Simulation summary

With LAK, we obtain for Y(Hf) in cubic hafnium ruthenium germanide Hf₄Ru₇Ge₆ (Im3̄m, #229) (site fraction 1/8) a density of electronic states g(E) within roughly 0.4 eV on either side of the Fermi level of 0.451 states/eV per atom.